GGA-PBE predicts that the neutral Cu interstitial (Cu_{i}) in hexagonal tungsten molybdenum sulfide WMoS4 in P-6m2, no. 187 (vs. pure elements, 24 atoms/cell) (remark: doubtful: it includes the strain energy of another functional's geometry) has an E_f of 1.7 eV. GGA-PBEsol gives Sn on the Al site (Sn_{Al}) (6-fold site) in orthorhombic Al2SiO5 in Pnnm, no. 58 (on 1 of 8 sublattice sites) a substitutional energy of 6.2 eV.